First-principles data

chromium (110)–hafnium silicate (100) (zircon type) interface by r2SCAN+rVV10 (remark: this method failed a lab check: a work of adhesion's change between two substrates) → Young contact angle θY 123 degrees